Computed values

[PBEsol (partly with r2SCAN force constants) + T-matrix] diamond cubic Si (space group Fd-3m), N on Si's site, charge -1, N relaxed off the site (remark: not checked against measurements; from a small supercell, whose images affect the defect strongly; sensitive to a small gap between the defect's levels): phonon-scattering resonance frequency f_res = 2.4 THz
[r2SCAN + T-matrix] diamond-cubic Ge (space group Fd-3m, cubic), substitutional Pb atom (PbGe), neutral charge state (remark: not checked against measurements): phonon-scattering resonance frequency f_res = 1.6 THz
[PBEsol (partly with r2SCAN force constants) + T-matrix] 4H-SiC, Cu at an interstitial site (Cu_{i}), 4H polytype, charge state +1 (remark: not checked against measurements; the defect's scattering is probably a little low; a weak resonance can come from the cell's size; from a small supercell, whose images affect the defect strongly): phonon-scattering resonance frequency f_res = 4.7 THz
[PBEsol (partly with r2SCAN force constants) + T-matrix] wurtzite GaN, Ru atom occupying a Ga lattice site (RuGa), defect charge of +1 (remark: not checked against measurements; the defect's scattering is probably a little low; a weak resonance can come from the cell's size; from a small supercell, whose images affect the defect strongly): phonon-scattering resonance frequency f_res = 3.1 THz
[r2SCAN + T-matrix] alpha-Al2O3, Zn at an interstitial site (Zn_{i}), defect charge of +2 (remark: not checked against measurements; the defect's scattering is probably a little low; a weak resonance can come from the cell's size): phonon-scattering resonance frequency f_res = 4.4 THz
[HSE06 (partly with r2SCAN force constants) + T-matrix] diamond (C), substitutional Mo atom (MoC), charge state +1, 1 unpaired electron (remark: not checked against measurements; leaves out scattering by the defect's spin or reorientation; rough, as its electronic state depends on the k-points): phonon-scattering resonance frequency f_res = 3.1 THz
[r2SCAN + T-matrix] cubic BN (space group F-43m, cubic), Sb atom occupying a B lattice site (SbB), charge state +1, 1 unpaired electron (remark: not checked against measurements; the defect's scattering is probably a little low; a weak resonance can come from the cell's size; leaves out scattering by the defect's spin or reorientation): phonon-scattering resonance frequency f_res = 5.3 THz
[HSE06 (partly with r2SCAN force constants) + T-matrix] wurtzite AlN (space group P63mc, hexagonal), Se atom occupying a N lattice site (SeN), defect charge of +1 (remark: not checked against measurements; the defect's scattering is probably a little low; a weak resonance can come from the cell's size): phonon-scattering resonance frequency f_res = 3.8 THz
[PBEsol (partly with r2SCAN force constants) + T-matrix] ZB InAs, Fe atom occupying an In lattice site (FeIn), neutral charge state, spin magnetic moment 5 μB (remark: not checked against measurements; leaves out scattering by the defect's spin or reorientation; the host's gap nearly or wholly closes in this functional): phonon-scattering resonance frequency f_res = 2.2 THz
[r2SCAN + T-matrix] ZnInGaO4 (space group R3m), Er on In's site, ordered model, neutral (remark: not checked against measurements; the real, disordered material conducts heat much less well): phonon-scattering resonance frequency f_res = 1.9 THz
[HSE06 (partly with r2SCAN force constants) + T-matrix] zinc blende Ge0.5Si0.5, Br atom occupying a Ge lattice site (BrGe), ordered cell, defect charge +1 (remark: not checked against measurements; rough, as its electronic state depends on the k-points; the real, disordered material conducts heat much less well; rough, as an atom is too loosely held to be harmonic): phonon-scattering resonance frequency f_res = 1.7 THz
[HSE06 (partly with r2SCAN force constants) + T-matrix] MgO (space group Fm-3m), Ge on Mg's site, neutral (remark: not checked against measurements): phonon-scattering resonance frequency f_res = 4.4 THz
[PBEsol (partly with r2SCAN force constants) + T-matrix] cubic InP (space group F-43m, cubic), B at an interstitial site (B_{i}), defect charge of +1 (remark: not checked against measurements; the defect's scattering is probably a little low; a weak resonance can come from the cell's size): phonon-scattering resonance frequency f_res = 1.3 THz
[r2SCAN + T-matrix] cubic BAs (space group F-43m, cubic), Sb atom occupying a B lattice site (SbB), charge state +1, 1 unpaired electron (remark: not checked against measurements; leaves out scattering by the defect's spin or reorientation): phonon-scattering resonance frequency f_res = 1.8 THz
[r2SCAN + T-matrix] β-Si3N4, nitrogen vacancies, N 2c site on the threefold axis, +1 charge state (remark: not checked against measurements; the defect's scattering is probably a little low; a weak resonance can come from the cell's size; this method makes the pure crystal's conductivity far too high; a lower structure may have been missed; this charge state may not be the stable one): phonon-scattering resonance frequency f_res = 4.5 THz
[r2SCAN + T-matrix] wurtzite BeO (space group P63mc), Ge on Be's site, neutral (remark: not checked against measurements): phonon-scattering resonance frequency f_res = 2.9 THz